Simulation summary

gallium mononitride (GaN), Al_i migration, path: the lowest for long-range travel within one plane, charge +3 / r2SCAN (remark: not checked against measurements) / lowest principal value of the migration dipole tensor, P_saddle − ⟨P_ground⟩ with the ground state averaged over its orientations (positive when it dilates the lattice) 2.7 eV / middle principal value of the elastic dipole difference between the transition state and the orientational average of the ground state, positive for expansion 6.6 eV / highest principal value of the activation elastic dipole tensor (saddle point minus orientation-averaged ground state, positive for expansion) 14.2 eV
Zn(C2H5)(hexafluoroacetylacetonate) adsorbed on Ir(111), hfac: hexafluoroacetylacetonate / rev-vdW-DF2 (remark: some starts fell apart, so it may be short-lived) / shortest adsorbate-to-substrate Zn–Ir bond distance 2.52 Å / shortest adsorbate-to-substrate C–Ir bond distance 2.16 Å / shortest adsorbate-to-substrate O–Ir bond distance 2.11 Å / Zn–C bond length in the adsorbate 2.34 Å / maximum C–C bond distance in the adsorbate 1.55 Å / maximum Zn-O bond length within the adsorbate 2.12 Å
H_i defect in amorphous In-Ga-Zn oxide, cation ratio In:Ga:Zn = 2:1:1, net charge +1, hydroxide with In–O = 2.20 and 2.49 Å, Zn–O = 2.27 Å, shortest noncovalent H···O distance 2.16 Å / r2SCAN (remark: a learned potential made the glass; this method's wavenumbers just missed their lab check) / O-H stretching mode frequency (harmonic) 3561 1/cm / length of the O–H bond 0.977 Å / Bader charge of H 0.58 e
gaseous CoF, name: cobalt monofluoride / ωB97M-V//ωB97X-D3(BJ) (remark: not checked against measurements; a ground state's spin is unsure; spin-contaminated) / ionization energy without geometry relaxation 8.77 eV / adiabatic ionization potential 8.71 eV / vertical first electron affinity 1.35 eV / electron affinity (adiabatic) 1.41 eV